Computed values

Within r²SCAN, WS2 (dopant: Ta, doping density: 10^20.35/cm³, growth: 900 °C at anion share 0.85) (remark: an upper limit) is found to have a common logarithm of the compensating charge per cubic centimetre of 12.